According to HSE06, AlCs3Cu2S8Sn2 (P422, #89) has a theoretical lowest direct bandgap of 2.67 eV, a calculated density of 3.54 g/cm3 and a decomposition energy (negative if stable) of 23 meV per atom.

At the HSE06 level, Al3AsS3 (Pc, #7) shows a theoretical lowest direct bandgap of 3.15 eV.